Simulation summary

formula & space group & method & electron effective mass [electron masses] \\
\hline
tetragonal Tl$_2$GeCl$_5$Br & I4mm & GGA-PBEsol & 0.38 \\
Rb2Pb2STe2 & C2/m & DFT-LDA & 0.61 \\
YLu2ScO6 & P1 & optB88-vdW & 0.53 \\
trigonal Ba$_3$HfSnPbO$_9$ & P3m1 & DFT-LDA & 0.25 \\
monoclinic CsNa$_2$Au$_3$Br$_6$ & C2/m & r2SCAN meta-GGA & 0.41 \\
trigonal KGeO$_6$I & P312 & MS0 & 0.62 \\
CsInS2 & I-4m2 & GGA-PBEsol & 0.23 \\
RbMgAgTe2 & I-4m2 & r2SCAN meta-GGA & 0.19 \\